Q: What does GGA-PBE give for the cubic calcium sulfate(110) surface [F$\bar{4}$3m] (6.0 Å thick layer)?
A: The VBM depth below vacuum is 7.4 eV.

Q: What does GGA-PBEsol give for the ramsdellite manganese dioxide(001) surface [Pnma] (9.2 Å thick layer) (remark: not the ground state)?
A: The VBM depth below vacuum is 6.5 eV.

Q: What does GGA-PBE give for the hexagonal TaSiC$_2$(11$\bar{2}$0) surface [P6$_3$mc] (6.4 Å thick layer)?
A: The VBM depth below vacuum is 4.2 eV.

Q: What does DFT-LDA give for the CuPt-type Ga$_2$AsSb(11$\bar{2}$0) surface (8.5 Å thick layer)?
A: The VBM depth below vacuum is 4.8 eV.

Task: estimate the PBE+D3(BJ) result for a two-dimensional (2D) nanosheet of rhombohedral In$_2$SeS [R3m] (number of layers: 2) (remark: doubtful).
Answer: VBM depth below vacuum 6.0 eV

Task: estimate the PBE+D3(BJ) result for a two-dimensional (2D) nanosheet of monoclinic HfPtSe$_4$ [C2/m] (number of layers: 2).
Answer: VBM depth below vacuum 5.2 eV

Task: estimate the PBE+D3(BJ) result for a sheet of Sn3S2Se4 [R3] (1 layer) (remark: doubtful).
Answer: VBM depth below vacuum 6.2 eV

Q: What does PBE0@PBE give for a sheet of Bi3SbTe6 [Cm] (1 layer)?
A: The VBM depth below vacuum is 5.8 eV.

Task: estimate the GGA-PBE result for the (100) surface of ScIn2N3 [Cmc21] (5.3 Å film).
Answer: VBM depth below vacuum 5.1 eV

Task: estimate the HSE03 result for a two-dimensional (2D) nanosheet of BiSbTe$_3$.
Answer: VBM depth below vacuum 5.3 eV

Task: estimate the GGA-PBEsol result for the trigonal Al$_5$GaN$_6$(10$\bar{1}$0) surface [P31m] (9.4 Å thick layer).
Answer: VBM depth below vacuum 5.9 eV

Q: What does r²SCAN give for the monoclinic CSi$_7$(010) surface [Cm] (3.6 Å thick layer)?
A: The VBM depth below vacuum is 5.2 eV.

Q: What does HSE06@PBE give for the (100) surface of LaSi2NbO8 [I-4m2] (6.9 Å film)?
A: The VBM depth below vacuum is 8.4 eV.

Measurements on SrF2 (Fm-3m) find an ionisation energy of 10.96 eV (printed as work function, counted from valence band top).
Q: What does DFT-LDA give for the cotunnite strontium fluoride(010) surface (5.7 Å thick layer)?
A: The VBM depth below vacuum is 7.8 eV.

Q: What does HSE06@PBE give for the (11-20) surface of wurtzite SnC [P63mc] (7.1 Å film, hydrogen-capped)?
A: The VBM depth below vacuum is 5.3 eV.

Task: estimate the RPBE result for the tetragonal LiAgCl$_2$(110) surface [P4/mmm] (13.3 Å thick layer).
Answer: VBM depth below vacuum 4.7 eV

As measured, AlAs (F-43m) has an ionisation energy of 6 eV.
Task: estimate the GGA-PBEsol result for the wurtzite aluminum arsenide(11$\bar{2}$0) surface (6.0 Å thick layer).
Answer: VBM depth below vacuum 5.5 eV

Q: What does GGA-PBE give for the (11-20) surface of Mg2AsI [R3m] (6.7 Å film)?
A: The VBM depth below vacuum is 4.9 eV.

Q: What does DFT-LDA give for the rutile germania(101) surface [P4$_2$/mnm] (7.3 Å thick layer)?
A: The VBM depth below vacuum is 7.4 eV.

Task: estimate the HSE result for the (11-20) surface of InGa2SbAs2 [P3m1] (4.3 Å film).
Answer: VBM depth below vacuum 5.5 eV

Task: estimate the GGA-PBEsol result for the tetragonal zirconium dioxide(101) surface [P4$_2$/nmc] (11.8 Å thick layer).
Answer: VBM depth below vacuum 6.8 eV

Task: estimate the HSEsol result for the indium monotelluride-I(100) surface (12.9 Å thick layer).
Answer: VBM depth below vacuum 5.3 eV

Task: estimate the rSCAN result for the orthorhombic Al$_2$PAs(100) surface [Pmn2$_1$] (9.9 Å thick layer).
Answer: VBM depth below vacuum 5.9 eV

Task: estimate the r²SCAN result for the monoclinic lanthanum lutetium oxide(001) surface [P2$_1$/m] (13.3 Å thick layer).
Answer: VBM depth below vacuum 4.2 eV